Computed values

Task: estimate the r2SCAN result for substitutional K on the Ru site in amorphous Ru37Ta37N26 (arithmetic mean over sites) (remark: a learned potential made the glass).
Answer: atoms-in-molecules (AIM) charge on K 0.52 e, volume enclosed by the zero-flux surfaces around K 13.0 Å^3, magnetic moment on K 0 Bohr magnetons and first-neighbour distance of the K atom 2.54 angstrom